Simulation summary

RbLi2AsCl6 (#148)
functional: DFT (PBEsol)
effective mass of electrons: 1.03 m0

MnPbTeO6 (#149)
functional: DFT (PBEsol)
remark: not the ground state
effective mass of electrons: 0.75 m0

C4H6N2Se3 (P21/c)
functional: DFT (LDA)
effective mass of electrons: 2.74 m0

GaS (#166), at 1 gigapascals
functional: r²SCAN+D3(BJ)
effective mass of electrons: 0.48 m0

C20H14N4 (P-1), at 1.5 GPa
functional: vdW-DF2
remark: doubtful
effective mass of electrons: 2.08 m0

BaGa2P2O7 (#155), in the unit cell of BaGa2B2O7
functional: hybrid DFT (HSE06)
remark: doubtful: a control may not isolate what it is meant to, or may not be quite as described
effective mass of electrons: 2.07 m0

C4Cl3CoO4Si (R3), at 3 GPa
functional: rVV10
effective mass of electrons: 2.85 m0

Cd2SiTe4 (I-42m)
functional: mBEEF
effective mass of electrons: 0.18 m0

Hg2Cd5S7 (#119)
functional: DFT (PBEsol)
effective mass of electrons: 0.07 m0

CsPbSiO3F (P-6m2)
functional: r²SCAN-L
effective mass of electrons: 0.96 m0

NaLaTi2O6 (#123)
functional: revTPSS
remark: doubtful
effective mass of electrons: 0.61 m0

Al2SSe2 (#109), -1.2% strain applied along the [110] axis
functional: rSCAN
effective mass of electrons: 0.41 m0